formula; space group; theory; computed band gap [eV]
In5Bi2; C2/m; r2SCAN+rVV10; 0.00
Ba3P2; I-42d; r2SCAN+rVV10; 0.35
SrPd6Al12; R-3m; r²SCAN; 0.00
CaEu3N2H2; Cm; HSE; 0.76
CaMnIrGe2; I-4m2; r²SCAN; 0.00
Sn3S2I2; C2/m; HSE; 1.39
Tl2Cr2GeSe6; C2/m; HSE; 0.50
AuF3; P6122; r2SCAN+rVV10; 2.05